Crystal; System; Theory; Work function [eV]
TaS2; sheet, two layers, turned 180°, S over S; PBE+D3(BJ); 5.95